First-principles data

tetragonal Zr₆IrPd intermetallic [I4/mmm] by PET-OMat-S (machine-learned potential) (remark: without LO-TO splitting) -> ω_max(Γ) 197 cm⁻¹
orthorhombic RbSc₂Cl₇ (rubidium scandium chloride) [Cmmm], (001) plane strained biaxially by +3% by DFT-LDA -> strain energy per atom 14.87 meV/atom, mean in-plane stress σ∥ (positive = tensile) 3.031 GPa
monoclinic LaAg₃Zn intermetallic [Cm] by rev-vdW-DF2 (remark: doubtful: it includes the strain energy of another functional's geometry) -> formation energy -0.22 eV/atom
Ga4InAs5 [I-4m2] by PET-OMAD-S (machine-learned potential) -> G_Hill 33.08 GPa, VRH-averaged elastic modulus E 84.00 GPa, stiffness matrix element C11 110.9 GPa, stiffness matrix element C12 24.31 GPa, stiffness matrix element C13 46.39 GPa, stiffness matrix element C33 90.95 GPa
tetragonal FeCo₂Sb (iron cobalt antimonide) [I4/mmm] by DFT (PBEsol) (remark: without LO-TO splitting) -> ω_max(Γ) 240 cm⁻¹
Bi2Sb2SeTe5 [C2/m] by r2SCAN+D4 -> conduction-band effective mass 0.11 m0
Co2NiSi3P6 [C2] by DFT-LDA -> mean atomic volume 16.1 Å3/atom
orthorhombic MgCdZn₄Se₂Te₄ [C222] by DFT (PBEsol) -> mean atomic volume 27.7 Å3/atom
1T-SiTe2 [P-3m1], +1% uniaxial strain along [11-20] by optB88-vdW (remark: doubtful) -> average DOS within approximately ±0.2 eV of the Fermi level 0.482 states/eV per atom
monoclinic SnPb₂ZnSeTe₃ [Pm] by rev-vdW-DF2 -> mean atomic volume 33.1 Å3/atom
tetragonal WNi₆Zn intermetallic [P4/mmm] by r2SCAN+rVV10 -> average DOS within approximately ±0.2 eV of the Fermi level 0.242 states/eV per atom
rhombohedral Li₃MoO₃F₃ [R3], 6 GPa by DFT (PBEsol) (remark: without LO-TO splitting) -> ω_max(Γ) 938 cm⁻¹
trigonal Na₂Mg₂Si₂O₇ [P-31m] by TM -> formation energy -2.68 eV/atom
orthorhombic Al₃PSb₂ [Imm2], (001) plane strained biaxially by +1.5% by PET-OMat-S (machine-learned potential) -> mean atomic volume 27.1 Å3/atom
rhombohedral LaHF₂ [R3m] by rVV10 (remark: without LO-TO splitting) -> ω_max(Γ) 1249 cm⁻¹
hexagonal V₂CPb [P6₃/mmc], constrained to the V₂CSn lattice by LAK -> average DOS within approximately ±0.2 eV of the Fermi level 0.572 states/eV per atom
LuTi2Ga4 [I4/mmm] by OFR2 -> formation energy -0.55 eV/atom
CsAlSe3 [Cc], +1.6% biaxial strain in the (001) plane, other dimensions held by B3LYP (remark: without LO-TO splitting) -> ω_max(Γ) 390 cm⁻¹
monoclinic NaTlFe₂S₄ (sodium thallium iron sulfide) [C2] by optB86b-vdW+U -> net magnetization 0.00 μB per atom
Mg2SO [Cmmm] by DFT (PBEsol) -> mean atomic volume 17.3 Å3/atom
tetragonal SiGeO₄ [I-4], superlattice with 1/1 periodicity by r2SCAN meta-GGA -> highest Gamma-point phonon wavenumber of the calculated cell 1030 cm⁻¹
trigonal ZnCd₅O₆ (zinc cadmium oxide) [P31m] by HSE06 hybrid DFT -> formation energy -1.11 eV/atom
CsNbF6 [R-3m] by DD-r2SCANH -> theoretical minimum direct band gap 11.29 eV
BiGeTe2 [R-3m] by HISS (remark: without LO-TO splitting) -> ω_max(Γ) 148 cm⁻¹